Computed values

A Zn atom (neighbours O at 1.87, 1.89 and 1.91 Å; nearest metal Ga at 2.98 Å; 2.7 Å from the defect) at an O vacancy (charge +2; the missing O was bonded to 1 In, 2 Ga and 1 Zn; nearest metals Ga at 2.2 Å, Ga at 2.2 Å, In at 2.3 Å, Zn at 2.7 Å and In at 3.3 Å) in glassy InGaZnO4 was studied in r2SCAN meta-GGA (remark: not checked against measurements; a learned potential made the glass; without the cell's charged background, about 0.2 eV higher per unit of positive charge; with the core hole its sign may differ), where its initial-state chemical shift of the Zn 1s binding energy from its mean in the defect-free film equals 0.76 eV and its change in the atom's initial-state Zn 1s binding energy on introducing the defect equals 0.75 eV.